{"formula": "a-InGaZnO (In:Ga:Zn = 1:2:1)", "case": "Zn atom (neighbours O at 1.90, 1.93 and 2.01 Å; nearest metal Ga at 3.18 Å; 2.15 Å from the defect) at an O vacancy holding one H (charge 0; as H on metal; the missing O was bonded to 1 In, 1 Ga and 1 Zn; nearest metals Ga at 1.8 Å, Zn at 2.2 Å, In at 2.5 Å, Zn at 3.2 Å and Ga at 3.2 Å)", "xc": "HSE06 on r2SCAN geometries", "remark": "not checked against measurements; a learned potential made the glass; the isotropic part lacks core polarization; this form is never the stable one in HSE06", "⁶⁷Zn isotropic hf coupling [MHz]": 38.1, "⁶⁷Zn hyperfine tensor eigenvalue closest to zero [MHz]": 33.8, "principal ⁶⁷Zn HFCC (middle in magnitude) [MHz]": 35.9, "⁶⁷Zn hyperfine principal value (largest in magnitude) [MHz]": 44.5}
{"formula": "amorphous gallium-zinc oxide (1:5 Ga:Zn)", "case": "Zn atom (neighbours O at 1.92, 1.96, 1.99 and 2.10 Å; nearest metal Zn at 2.77 Å; 4.54 Å from the defect) at an O vacancy with one H 3.4 Å away (charge 0; as H on metal; the missing O was bonded to 1 Ga and 3 Zn; the metals nearest to the vacant site are Ga at 1.6 Å, Zn at 1.9 Å, Zn at 2.4 Å, Zn at 2.5 Å and Zn at 3.3 Å)", "xc": "r²SCAN", "remark": "not checked against measurements; a learned potential made the glass; the structure isn't a minimum in HSE06; the isotropic part lacks core polarization; this form is never the stable one in HSE06", "⁶⁷Zn isotropic hf coupling [MHz]": 8.7, "⁶⁷Zn hyperfine tensor eigenvalue closest to zero [MHz]": 7.6, "principal ⁶⁷Zn HFCC (middle in magnitude) [MHz]": 8.0, "⁶⁷Zn hyperfine principal value (largest in magnitude) [MHz]": 10.7}
{"formula": "a-InGaZnO (In:Ga:Zn = 1:4:1)", "case": "Zn atom (neighbours O at 1.92, 1.98 and 2.03 Å; nearest metal Ga at 2.62 Å; 2.28 Å from the defect) at an O vacancy holding one H (charge 0; as H on metal; the missing O was bonded to 1 In, 1 Ga and 1 Zn; nearest metals Zn at 2.3 Å, Ga at 2.4 Å, In at 2.6 Å, Ga at 2.9 Å and Zn at 3.1 Å)", "xc": "HSE06 on r2SCAN geometries", "remark": "not checked against measurements; a learned potential made the glass; the isotropic part lacks core polarization; this form is never the stable one in HSE06", "⁶⁷Zn isotropic hf coupling [MHz]": 210, "⁶⁷Zn hyperfine tensor eigenvalue closest to zero [MHz]": 199, "principal ⁶⁷Zn HFCC (middle in magnitude) [MHz]": 202, "⁶⁷Zn hyperfine principal value (largest in magnitude) [MHz]": 229}